First-principles data

compound & symmetry & functional & bulk modulus B [GPa] \\
\hline
CN$_3$Zr$_4$ & Pm$\bar{3}$m, #221 & DFT-r2SCAN & 256 \\
La$_4$N$_2$Se$_2$Te & C2/m, #12 & r2SCAN+rVV10 & 43 \\
Ca3LaAu2 & Pmc21 & DFT-r2SCAN & 34 \\
Ba(OH)Br & Pnma & DFT-r2SCAN & 25 \\
As$_2$C$_2$TiV$_3$ & P3m1, #156 & DFT-r2SCAN & 207 \\
B$_3$LaNiO$_7$ & Cmme, #67 & r2SCAN+U & 208 \\
Ba$_3$Fe$_2$O$_5$Te & P4/mmm, #123 & DFT-r2SCAN & 86 \\
CCa$_2$GeNi$_6$ & R$\bar{3}$m, #166 & DFT-r2SCAN & 132 \\